DFT results

monoclinic NaOH·H₂O in P2, No. 3 / r2SCAN+rVV10 / formation energy per atom -1.24 eV per atom; vs experimental value: NaOH(H2O) (Pbca): formation enthalpy -732.7 kJ/mol (298 K)
monoclinic AgFeCrF₇ in Cc, No. 9 / r2SCAN+U / formation energy per atom -2.51 eV per atom
monoclinic Hf₂Ta₂O₉ in P2₁/c, No. 14 / DFT-r2SCAN / formation energy per atom -3.40 eV per atom
orthorhombic LaGaO₃ in Imma, No. 74 / r2SCAN+rVV10 / formation energy per atom -3.04 eV per atom
orthorhombic Cs₄SrMnS₄ in I222, No. 23 / DFT-PBE / formation energy per atom -1.18 eV per atom
trigonal Mo₂Sb₃Se₄ in P3, No. 143, no spin / r2SCAN+rVV10 / formation energy per atom -0.44 eV per atom
trigonal NiMnS₂ in P3̄m1, No. 164 / DFT-r2SCAN / formation energy per atom -0.79 eV per atom
triclinic Li₂(IO₃)₂(O₂) in P1, No. 1 / DFT-r2SCAN / formation energy per atom -0.78 eV per atom
CuPt-ordered In₀.₅Al₀.₅P / r2SCAN+rVV10 / formation energy per atom -0.51 eV per atom
tetragonal ordered Rb₀.₅K₀.₅FeS₂ in P4̄m2, No. 115 / DFT-r2SCAN / formation energy per atom -0.97 eV per atom
rhombohedral CsBaBr₃ in R3c, No. 161 / r2SCAN+rVV10 / formation energy per atom -2.28 eV per atom
monoclinic Bi₃O₄Br in P2/c, No. 13 / r2SCAN+rVV10 / formation energy per atom -1.34 eV per atom
hexagonal BaTaS₃ in P6₃/mmc, No. 194 / DFT-r2SCAN / formation energy per atom -1.75 eV per atom
tetragonal K₄RhO₅ in I4, No. 79 / DFT-HSE06 / formation energy per atom -1.05 eV per atom
orthorhombic YBeScO₄ in Pnma, No. 62 / DFT-r2SCAN / formation energy per atom -3.55 eV per atom
monoclinic La₂MgMnO₆ in P2₁/c, No. 14 / r2SCAN+U / formation energy per atom -3.20 eV per atom